Calculations on a neutral Pt vacancy defect (VPt) (site 2 of 3) in Co₃Pt₅ (Cmmm, No. 65) (32-atom simulation cell) with r2SCAN meta-GGA yield an average outward displacement of the defect's nearest neighbors of -0.057 Å and a largest atomic shift in the host crystal of 0.072 Å.